low-density amorphous structure of InGaZnO4 at 4.75 grams per cubic centimetre, Zn atom (bonded to 3 O at 1.88 Å), defect-free, melt-quenched sample 1 by LAK on r²SCAN geometries (remark: such values missed their lab check; a learned potential made the glass) => ⁶⁷Zn NMR quadrupolar coupling parameter C_Q 55.1 MHz
amorphous In-Ga-Zn oxide (In:Ga:Zn = 4:2:3), Zn atom (neighbours O at 1.92, 2.01, 2.05, 2.12 and 2.32 Å; nearest metal Zn at 3.03 Å; 2.64 Å from the defect) at interstitial H (charge +1; as a hydroxyl; nearest metals Zn at 2.3 Å, Zn at 2.6 Å, Zn at 2.7 Å, In at 2.8 Å and In at 2.8 Å) by HSE06 on r²SCAN geometries (remark: such values missed their lab check; a learned potential made the glass) => ⁶⁷Zn NMR quadrupolar coupling parameter C_Q 40.9 MHz, quadrupole asymmetry parameter η 0.50
a-In-Zn-O (cation ratio In:Zn = 1:3), Zn atom (bonded to 4 O; 2.73 Å from the defect) at an O vacancy (charge 0; the missing O was bonded to 3 In and 1 Zn; nearest metals In at 2.0 Å, In at 2.0 Å, In at 2.7 Å, Zn at 2.7 Å and Zn at 2.9 Å) by LAK on r²SCAN geometries (remark: such values missed their lab check; a learned potential made the glass; it may ionize in a larger cell; the sign means little, as η is near 1) => ⁶⁷Zn NMR quadrupolar coupling parameter C_Q -24.6 MHz
a-In-Zn-O (cation ratio In:Zn = 1:5), Zn atom (bonded to 4 O; 3.67 Å from the defect) at an O vacancy holding one H (charge +1; as H on metal; the missing O was bonded to 3 In; nearest metals In at 2.1 Å, In at 2.2 Å, In at 2.9 Å, In at 3.5 Å and Zn at 3.6 Å) by r²SCAN (remark: such values missed their lab check; a learned potential made the glass) => ⁶⁷Zn NMR quadrupolar coupling parameter C_Q 23.6 MHz, quadrupole asymmetry parameter η 0.54